Q: What does r2SCAN give for CoPZr4(100) surface [P4/mcc] (a half-occupied layer of P termination above Zr)?
A: The E_vac − E_F is 3.90 eV.

Task: estimate the r2SCAN result for Ag2BaGe2(001) surface [I4/mmm] (Ge termination above 2 Ag).
Answer: E_vac − E_F 4.54 eV

Task: estimate the r2SCAN result for B4Rh8Zn5(010) surface [Cmmm] (3 Zn termination above 2 Rh).
Answer: E_vac − E_F 3.84 eV

Task: estimate the r2SCAN result for BNi6Si2(10-10) surface [P-62m] (Ni termination above Si).
Answer: E_vac − E_F 5.02 eV